Simulation summary

We ran DFT (PBEsol) on ordered PbSbO2Br0.5Cl0.5 (Amm2) (remark: doubtful) and found that its directional harmonic mean hole mass ⟨1/m_h*⟩⁻¹ is 1.935 m0. When In3GaAl2As6 (Pmm2) is calculated with mBEEF, the directional harmonic mean hole mass ⟨1/m_h*⟩⁻¹ is 0.136 m0. We ran SG4 on Sc2PbSnO6 (R3) and found that its directional harmonic mean hole mass ⟨1/m_h*⟩⁻¹ is 2.670 m0, its Voigt–Reuss–Hill shear modulus is 59.08 GPa, its VRH Young's modulus is 156.1 GPa, its C11 is 253.2 GPa and its C12 is 128.1 GPa. We ran r2SCAN meta-GGA on LaAgCdP2 (P3m1) and found that its directional harmonic mean hole mass ⟨1/m_h*⟩⁻¹ is 0.283 m0. When BeGePAs (I212121) is calculated with HSE03, the directional harmonic mean hole mass ⟨1/m_h*⟩⁻¹ is 0.246 m0, the Voigt–Reuss–Hill shear modulus is 64.39 GPa, the VRH Young's modulus is 153.9 GPa, the maximum zone-centre phonon frequency ω_max of the modelled cell is 581.0 cm^-1, the polycrystalline Poisson's ratio ν (Hill average) is 0.195 and the polycrystalline P-wave velocity is 6.369 km/s. We ran r²SCAN+D3(BJ)-ATM+SOC on SrGaTlS4 (P4/nbm) and found that its directional harmonic mean hole mass ⟨1/m_h*⟩⁻¹ is 1.038 m0. When ordered Cd0.625Zn0.375Se0.5Te0.5 (R3m) is calculated with r2SCAN meta-GGA, the directional harmonic mean hole mass ⟨1/m_h*⟩⁻¹ is 0.298 m0. We ran mBEEF on ZnSiO3 (C2/m) (remark: doubtful) and found that its directional harmonic mean hole mass ⟨1/m_h*⟩⁻¹ is 1.284 m0. We ran AM05 on BaNa2HfSe3S (Cm) and found that its directional harmonic mean hole mass ⟨1/m_h*⟩⁻¹ is 0.944 m0. We ran HSE06 hybrid DFT on AlIn2AuO6 (P-1) (remark: doubtful) and found that its directional harmonic mean hole mass ⟨1/m_h*⟩⁻¹ is 1.790 m0. When ordered LiBa0.5Ca0.5Sb (P-3m1) is calculated with MS1, the directional harmonic mean hole mass ⟨1/m_h*⟩⁻¹ is 0.202 m0. When NaSrSCl (R3m) is calculated with DFT (PBEsol) (remark: doubtful), the directional harmonic mean hole mass ⟨1/m_h*⟩⁻¹ is 1.473 m0.